Simulation summary

Within a mean-field microkinetic model on rev-vdW-DF2 (worse than guessing on published processes), the Co(acac)3/SiH3Cl thermal ALD process for CoSi on CoSi(100) with mixed Co/Si termination (doses: 10 Pa for 2 s then 100 Pa for 10 s, with 5 s purges, acac: acetylacetonate) (remark: this model missed its lab check; the model has no sink for the precursor's carbon, so any that stays limits growth; no growth of CoSi, with solid SiO2 favoured; that may be false, as this functional puts deposition too far uphill; not yet steady) is found to have a net Co growth per cycle (200 °C) of 0.00 atoms/nm² and a net Si growth per cycle (200 °C) of 0.00 atoms/nm².
thermal ALD of CoSi2 on Si-terminated CoSi2(111) from Co(iPr-amd)2, then Si2Cl6, then H2 (doses: 10 Pa for 2 s then 100 Pa for 10 s then 100 Pa for 10 s, with 5 s purges, iPr-amd: N,N'-diisopropylacetamidinate) was studied in a mean-field microkinetic model on r2SCAN+rVV10//rev-vdW-DF2 (worse than guessing on published processes) (remark: this model missed its lab check; growth from the precursor alone may be false; the precursor already loosens a ligand as it lands; the model has no sink for the precursor's carbon, so any that stays limits growth; the precursor may be bound too weakly, as this method favours another spin; saturation is unsure, as dense layers rebuild the surface; self-limited growth, off the film's composition), where its net Co growth per cycle (400 °C) equals 2.0 atoms/nm² and its net Si growth per cycle (400 °C) equals 0.52 atoms/nm².